Calculated properties

t-HfO₂ (101) slab in vacuum (P42/nmc, 6 cation layers), indexed on a 3.6 × 3.6 × 5.2 Å cell, with 2 H2O taken up on each face, doped with 2 N for O and 1 O vacancy per 45 Å² cell, dopants in the second cation layer at the face with the lower vacuum level before doping; r2SCAN+rVV10 (remark: not checked against measurements; includes the doped film's leaving its phase; sensitive to the arrangement of H); mean change on doping in the bond vectors of cation layer 1 (counted from the face with the higher vacuum level before doping): 0.09 Å; mean change on doping in the bond vectors of cation layer 2 (counted from the face with the higher vacuum level before doping): 0.23 Å; mean change on doping in the bond vectors of cation layer 3 (counted from the face with the higher vacuum level before doping): 0.42 Å; mean change on doping in the bond vectors of cation layer 4 (counted from the face with the higher vacuum level before doping): 0.57 Å; mean change on doping in the bond vectors of cation layer 5 (counted from the face with the higher vacuum level before doping): 0.51 Å; mean change on doping in the bond vectors of cation layer 6 (counted from the face with the higher vacuum level before doping): 0.12 Å
a-La₂Si₂O₇, one N2 molecule, at one cell's bottleneck, in a ring of 4 La, 1 Si and 5 O atoms, centred 0.95 Å from the nearest atom of the undisturbed glass, closest contact N to O 2.40 Å; r2SCAN+rVV10 (remark: not checked against measurements; a learned potential made the glass; bonds of the glass change; a lower path may be missing); barrier to permeation (highest point of the easiest path through the glass, relative to the free gas): 2.34 eV; barrier to diffusion (highest point of the easiest path through the glass, relative to the lowest site): 1.84 eV; zero-point correction to the barrier to permeation: 0.06 eV
2H-WSe₂ (P63/mmc) with 12.5% of the W atoms replaced by Re (2.0×10²¹ cm⁻³), bulk vdW solid, neutral dopant array, undoped-host lattice parameters from r2SCAN+rVV10, site point group mm2, SOC off; HSE06 on r2SCAN+rVV10 geometries (remark: not checked against measurements; another form is close in energy, and other methods may prefer it; unreliable, as the coarse k-mesh may polarize the carriers falsely; its carriers are neither clearly free nor bound); magnetic moment per dopant: 0.79 μB; magnetic moment on Re: 0.35 μB; magnetic moment on Re's neighbors: 0.08 μB
baddeleyite (zirconium dioxide), Zr-site Ga neighboring Zr-site Si, charge 0, spin 1/2, about C1 symmetry, nucleus: Zr with 7 O at 2.04 to 2.36 Å, 2.16 Å from the atom with the most spin; DD-PBE0 on HSE06 geometries (remark: a lower, rearranged state exists; the isotropic part lacks core polarization); axial ⁹¹Zr hyperfine coupling b (A∥ = a + 2b): -0.47 MHz
Si(100)-(2×1), with one H on each dimer atom, after adding 2.5 HCl per nm², one impact of a neutral 25 eV Ar atom, at normal incidence, lateral offsets 0.89 Å from H (0.8 Å down from the top) and 0.40 Å from Si (2.1 Å down from the top), surface at 0 K, at F_max on the projectile; DFT (r2SCAN) (remark: not checked against measurements; one trajectory, not a mean); potential energy (relative to the slab at rest and the projectile far away): 11.70 eV
H₂SO₄-assisted Si-O hydrolysis step in aqueous etching of SiO₂ (modeled by the Si(OSiH₃)₃-OH cluster), associative route in 1 M pre-associated etchant with 3 extra explicit solvent waters; PBE0-D3(BJ)/SMD//B3LYP-D4 (remark: this method missed its lab check; the change with temperature is unreliable); log10 of the Eyring rate per bond in s⁻¹ (80 °C, 1 mol/L of preassociated etchant): -0.6; log10 of the Eyring rate per bond in s⁻¹ (160 °C, 1 mol/L of preassociated etchant): 0.2
zinc-blende SiGe (space group F-43m), Ga on Si's site next to interstitial H, an ordered alloy, net spin 1 μB at charge -1 and 0 μB at charge -2, in a metastable form at charge -1; DD-r2SCAN (remark: one charge is never the lowest (negative U); the pair isn't bound at some charges; depends on the cell's size; such barriers missed their lab check, and real ones can be far lower); classical capture barrier from the configuration-coordinate curves (electron capture at charge -1): 0.56 eV; Marcus capture barrier (electron capture at charge -1): 0.73 eV; Marcus capture barrier (hole capture at charge -2): 0.33 eV
amorphous InGaZnO₄ with 6.9 OH/nm², band of the antisymmetric deformation of CH3 bonded to Ga (2 modes per cell) at the reacting site after the step O-GaMe2* + H2O → O-GaMe(OH)* + CH4 (earlier: GaMe3 binds at O-H and loses Me as CH4), 1.2 nm² per periodic cell; r2SCAN+rVV10 (remark: not checked against measurements; one small patch, and a learned potential made the glass; the product may have lower forms); infrared intensity (per cell, field normal to the surface): 0.2 km/mol
Mg-Ti co-doped h-BN-like AlN (16.7% Mg, 16.7% Ti of cation sites), constrained to be planar, ε_xx = ε_yy = +1% referred to the wurtzite phase's (0001) plane, one SQS realization, Al₃₂Mg₈Ti₈N₄₈; r2SCAN+rVV10 (remark: not checked against measurements); lattice constant a: 3.217 Å; lattice constant c: 4.361 Å
wurtzite zinc oxide (space group P6₃mc), Zn-site Ru, charge 0, spin 2, about Cs symmetry, nucleus: Zn with 4 O at 1.96 to 1.98 Å, 3.13 Å from the atom with the most spin, mean of 2 alike; hybrid DFT (HSE06) (remark: the isotropic part lacks core polarization); principal ⁶⁷Zn hyperfine value (smallest in size): -0.61 MHz; principal ⁶⁷Zn hyperfine value (middle in size): -0.79 MHz; principal ⁶⁷Zn hyperfine value (largest in size): -1.18 MHz
amorphous SiC:H with a hydrogen content of 42 at.% (simulation cell Si₄₀C₄₄H₆₀), reaction Si-H + H2S → Si-SH + H2 of one molecule with one Si-H bond, attacked site SiH_1C_1Si_2, representative 1.48 Å bond, leaving H bound to 1 Si; r2SCAN+rVV10 (remark: this method missed its lab check on reaction energies; the glass is a bond-switching model); free energy of reaction (each gas at 1 bar, with the by-product removed to the gas, 25 °C): 0.44 eV; free energy of reaction (each gas at 1 bar, with the by-product removed to the gas, 400 °C): 0.57 eV; free energy of reaction (each gas at 1 bar, with the by-product removed to the gas, 900 °C): 0.71 eV
Mo(110), with half a layer of O in threefold hollows (2×1), surface Mo atom (bonded to 10 Mo, and to O of the adsorbate; 1.2 Å below the adsorbate-free surface's top heavy atom) beside reacted BuPO3H2 (split into C4H10O3P (on Mo) and H (on O)), coverage 0.55 per nm²; RPBE ΔSCF on r2SCAN+rVV10 geometries (remark: its lab check passed, but had no case like this; other products may be lower); core-level Mo 3d5/2 binding energy (from the Fermi level, calibrated to one measured line): 227.75 eV; core-level Mo 3d5/2 binding-energy shift (relative to the substrate's own line): -0.15 eV
one Ru-for-Al substitution 2.9 Å deep in NiAl(100) with Al termination; RPBE on rescaled rev-vdW-DF2 geometries (remark: the same calculation in rev-vdW-DF2 missed its lab check on pure metals); segregation energy (from the like site 5.7 Å deep, negative if this site is favored): -0.69 eV
2H-molybdenum disulphide, S-site Se neighboring H in an interstitial position, polytype 2H, measured unit-cell dimensions, charge q = -1; DFT (r2SCAN) (remark: such values missed their lab check, which had only other elements); initial-state S 2p binding-energy shift from the perfect crystal (one atom 6.5 Å from the defect's centre): -0.32 eV
α-aluminum oxide (space group R-3c), O-site Te, total spin moment of 1 μB in the -1 charge state and 0 μB in the -2 charge state; DD-r2SCAN (remark: one charge is never the lowest (negative U)); mass-weighted displacement ΔQ between the charge states (-1/-2): 1.80 amu^½ Å; largest displacement of an atom between the charge states (-1/-2): 0.17 Å
hafnium silicate (space group I4₁/amd), Si-on-Hf antisite neighboring H in an interstitial position, charge 0, spin 1/2, about C1 symmetry, nucleus: O with 1 Si at 1.61 Å and 1 Hf at 2.05 Å, 2.47 Å from the atom with the most spin; hybrid DFT (HSE06) (remark: this charge is never the stable one); isotropic ¹⁷O hyperfine coupling a: -26.5 MHz; axial ¹⁷O hyperfine coupling b (A∥ = a + 2b): -6.19 MHz; quadrupole coupling eQVzz/h of ¹⁷O: -3.26 MHz; field-gradient asymmetry η: 0.46; net spin on the atom (in its Voronoi cell): 0.042 electrons; net s spin on the atom (in its PAW sphere): 0.003 electrons
clean Si(001)-2×1, with its top layer of As, reaction Ga (adatom) + As (top layer) → Ga (top layer) + As (adatom) (an adatom's exchange into the top layer), 2.36 nm² cell; rev-vdW-DF2//r2SCAN+rVV10 (remark: not checked against measurements); reaction energy: 0.46 eV
H₂SO₅-induced Ge–Ge bond oxidation in a Ge(GeH₃)₂(OH)-GeH₃ cluster modeling elemental Ge under aqueous conditions, one-step oxidation mechanism, with 3 additional explicit waters, etchant as a preformed complex at 1 M; ωB97M-V/SMD//B3LYP-D4 (remark: this method missed its lab check; B3LYP-D4 and ωB97M-V disagree, so the saddle may be misplaced; probably too high, as this functional overestimates saddles with a long O-O bond; ωB97M-V's barriers for Ge and SiGe are far above those from measured etch rates); Gibbs energy barrier at 25 °C (largest rise from the reactants or any minimum reached first): 107.7 kJ/mol; log10 of the Eyring rate per bond in s⁻¹ (25 °C, 1 mol/L of preassociated etchant): -6.1
diamond-cubic Ge (space group Fd-3m), interstitial Mg, charge +2; HSE06 (partly with r2SCAN force constants) + T-matrix (remark: not checked against measurements); lowest resonant phonon-scattering frequency (sharp or broad, from the scattering phase shifts): 3.8 THz
amorphous oxide of Ga and Zn in the atomic ratio 1:5, Zn atom (bonded to 3 O at 1.87 to 1.89 Å), no defects, quench #4; DFT (r2SCAN) (remark: such values missed their lab check; a learned potential made the glass); quadrupole coupling C_Q of ⁶⁷Zn: 58.6 MHz; field-gradient asymmetry η: 0.07
silicon carbodiimide nitride (space group Aea2), Ru in an interstitial position; hybrid DFT (HSE06); distance from the Ru atom to its nearest neighbour, N (charge +3): 2.06 Å; distance from the Ru atom to its nearest neighbour, N (charge +2): 2.12 Å; distance from the Ru atom to its nearest neighbour, N (charge +1): 2.17 Å; distance from the Ru atom to its nearest neighbour, N (charge 0): 2.07 Å; distance from the Ru atom to its nearest neighbour, C (charge -1): 1.96 Å; distance from the Ru atom to its nearest neighbour, C (charge -2): 1.90 Å
zinc-blende indium phosphide, P-site O neighboring In-site Sn, ground-state configuration in each charge state; hybrid DFT (HSE06) (remark: the pair may not be bound); lowest principal value of the elastic dipole (positive if it expands the crystal) (charge +2, Fermi level at the valence band top): -6.0 eV; middle principal value of the elastic dipole (positive if it expands the crystal) (charge +2, Fermi level at the valence band top): -5.5 eV; highest principal value of the elastic dipole (positive if it expands the crystal) (charge +2, Fermi level at the valence band top): 2.6 eV
bixbyite-phase In₂O₃(111) after hydroxylation, with 3.4 OH/nm² in bridging positions, O atom (in C9H21O3Ti; bonded to C and Ti, and to In of the surface; one of 2 alike) of the adsorbed product of the step O-H* + Ti(OiPr)4 → O-Ti(OiPr)3* + iPrOH, θ = 0.56 nm⁻²; HSE06 ΔSCF on r2SCAN+rVV10 geometries (remark: not checked against measurements; the product may have lower forms); core-level O 1s binding-energy shift (relative to O bonded to C and Ti in gaseous Ti(OiPr)4): -0.51 eV
α-AlF3(01-12) at its sixfold site, ligand transfer F* + SiBr4 → Br* + SiFBr3, which hands Br to a top Al atom (originally bonded to 6 F), 1.92 nm² cell; rev-vdW-DF2//r2SCAN+rVV10 (remark: not checked against measurements); adsorption energy before reaction (negative if bound): -0.46 eV; reaction energy (from the separated reactants to the separated products): -0.10 eV; reaction energy (from the separated reactants to the adsorbed products, before desorption): -0.55 eV; desorption energy of the gaseous product: 0.45 eV
Al₃Os₂ (space group I4/mmm), free-standing (110) slab, 0.44 nm thick,, number of atomic layers: 2, T: 300 K, transport axis: [1-10]; RPBE on rescaled r2SCAN geometries (remark: not checked against measurements); ballistic conductance per width (Fermi level shifted by -0.2 eV): 3.10 G₀/nm; ballistic conductance per width (Fermi level shifted by -0.1 eV): 2.92 G₀/nm; ballistic conductance per width (Fermi level shifted by +0.1 eV): 1.58 G₀/nm; ballistic conductance per width (Fermi level shifted by +0.2 eV): 2.02 G₀/nm
MnCl2(10-14), reaction Mn(CNCH3)2* + 2 Cl* → Mn vacancy + MnCl2(CNCH3)2(g) at a top Mn atom (originally bonded to 5 Cl), 1.58 nm² cell; ωB97M-V//r2SCAN+rVV10 (remark: not checked against measurements; a state may be metastable); desorption energy of the etch product: 2.85 eV
4H-silicon carbide, Si-site Pd, 4H polytype, charge +1, spin 1/2, on the hexagonal site of Si, about C3v symmetry, nucleus: C with 4 Si at 1.88 to 1.89 Å, 6.36 Å from the atom with the most spin, mean of 3 alike; r2SCAN on HSE06 geometries; net spin on the atom (in its Voronoi cell): 0.013 electrons
rhodium silicide (space group Pnma), Mgᵢ migration, b is the shortest and c the longest lattice vector; PBEsol on r2SCAN geometries (remark: not checked against measurements); migration barrier (along [010]): 0.67 eV; migration barrier (within the (100) plane): 1.01 eV; migration barrier (in all three dimensions): 1.75 eV; solution energy at the highest saddle (against bulk Mg): 3.69 eV; energy of the true interstitial above the lowest form, where it takes a host atom's site: 0.13 eV; migration barrier as a true interstitial, never resting on a host atom's site: 0.88 eV
amorphous oxide of In and Zn in the atomic ratio 5:1, O atom (bonded to 4 In; 3.88 Å from the defect) at interstitial H (charge +1; as a hydroxyl; nearest metals Zn at 2.5 Å, In at 2.6 Å, In at 2.6 Å, In at 3.0 Å and Zn at 3.2 Å); HSE06 on r2SCAN geometries (remark: such values missed their lab check; a learned potential made the glass); quadrupole coupling C_Q of ¹⁷O: 3.60 MHz
amorphous In-Ga-Zn oxide (In:Ga:Zn = 1:3:6), In atom (bonded to 5 O and 1 H; to 6 O without the defect; 1.95 Å from the defect) at an O vacancy holding two H (charge 0; as two H on metals; the missing O was bonded to 3 In and 1 Zn; nearest metals Zn at 2.3 Å, In at 2.3 Å, In at 2.4 Å, In at 2.5 Å and In at 3.0 Å); DFT (r2SCAN) (remark: such values missed their lab check, which had only other elements; a learned potential made the glass); quadrupole coupling C_Q of ¹¹⁵In: 240 MHz; field-gradient asymmetry η: 0.42
Si4O5N2 on Si(001), Si dangling bond (backed by three Si, a model of the Pb1 centre) with added S near the interface, 1.1 Å into the Si from interface 2; hybrid DFT (HSE06) (remark: one site in one model; a lower structure may be missing; the passivant also bonds to other atoms; this method missed its lab check); transition level above valence band of Si (+1/0): 0.59 eV; transition level above valence band of Si (0/-1): 0.83 eV
single F-for-O substitution in an amorphous oxide with cation composition In:Ga:Zn = 2:3:1, O site originally coordinated by two Ga (1.88, 2.02 Å), one Zn (2.12 Å) and one In (2.22 Å); HISS (remark: a learned potential made the glass; not checked against measurements; one site in one model; includes a lasting rearrangement of the glass); Fermi level, counted upwards from the conduction band minimum, at which the ion takes two electrons and parts into a neutral O vacancy and a distant ion (charge +1): 0.50 eV